First-principles data

formula, symmetry, case, method, remark, IP [eV], experiment
SiH, "P-3m1, #164", "isolated sheet, 1 layer", PBE0@PBE, -, 5.9, -
zirconium titanate (ZrTiO4), "P2/c, #13", "(001) facet, 5.1 Å film", PBE, -, 6.0, -
LaAsO3, P21/m, "(001) surface, 12.1 Å film", PBEsol, -, 5.1, -
B1 potassium fluoride, -, "(110) facet, 20.6 Å film", PBEsol, -, 5.6, KF (Fm-3m): ionisation energy = 10.44 eV (photoelectric threshold)
scandium aluminate (ScAlO3), "C2/m, #12", "(001) facet, 6.4 Å film", PBE, -, 6.3, -
silicon (Si), -, "(001) facet, 9.5 Å film, hydrogen-capped", PBE, -, 5.1, -
HfZrP2Cl2, Pm, "sheet, 2 layers", PBE+D3(BJ), doubtful, 6.6, -
LaSi2NbO8, "I-4m2, #119", "(100) facet, 10.3 Å film", HSE06@PBE, -, 8.1, -
Mg2CdO3, "C2/m, #12", "(100) facet, 13.2 Å film", PBEsol, -, 4.8, -
Sc2S2Se, I-4m2, "(100) surface, 7.6 Å film", PBEsol, -, 5.8, -
GeSc2Te4, "I-4m2, #119", "(100) facet, 5.8 Å film", PBE, -, 4.9, -
MgCd4STe4, Cm, "(010) surface, 9.1 Å film", r²SCAN, -, 5.8, -
MgCdSe2, "I-42d, #122", "(110) facet, 17.0 Å film", r²SCAN, -, 6.3, -
Pb5S4Se, "C2/m, #12", "(100) facet, 12.3 Å film", HSE06@PBE, -, 5.2, -
MgSnN2, R3m, "(11-20) surface, 5.1 Å film", HSE06, -, 5.7, -
PbCdTe2, "R3m, #160", "isolated sheet, 3 layers", PBE0@PBE, -, 5.9, -